crystal & space group & system & theory & remark & result \\
\hline
Cu2HgO4 & I41/a & Hg_Cu, in equilibrium with the phases into which the crystal would decompose & r²SCAN with HSE06 band edges & - & E_form at the VBM (q = +1) 0.45 eV; E_form at the VBM (q = 0) 1.60 eV; E_form at the VBM (q = -1) 3.79 eV \\
stannite Cu2HgSiTe4 & - & Cr_Cu, in the growth that favours it most & r²SCAN+rVV10 with HSE06 band edges & further charges may be stable & E_form at the VBM (q = 0) 1.55 eV \\
Y2(CN2)3 & R-3c & S_N, in equilibrium with the phases into which the crystal would decompose & r²SCAN with HSE06 band edges & - & E_form at the VBM (q = +1) 0.19 eV; E_form at the VBM (q = 0) 3.48 eV; E_form at the VBM (q = -1) 6.32 eV; E_form at the VBM (q = -2) 11.08 eV; E_form at the VBM (q = -3) 16.75 eV \\
ordered Mg0.125Zn0.875O & P3m1 & Al_Mg, in the growth that favours it most & r²SCAN with HSE06 band edges & - & E_form at the VBM (q = +1) -2.51 eV; E_form at the VBM (q = 0) 0.26 eV \\